Simulation summary

As measured, Mg (P63/mmc) has a bulk modulus of 35.4 GPa (300 K). We ran PBEsol on hcp elemental magnesium [P6₃/mmc] and found that its bulk modulus is 37 GPa. Measurements on GeTe (R3m) at ambient pressure find a bulk modulus of 49.9 GPa. When α-GeTe [R3m] (at 3 GPa) is calculated with PBEsol, the bulk modulus is 61 GPa. We ran PBEsol on ScCuSn [F4̄3m] and found that its bulk modulus is 95 GPa. When HfTaCu2 [P-6m2] is calculated with PET-OMAD-S (machine-learned potential), the bulk modulus is 137 GPa.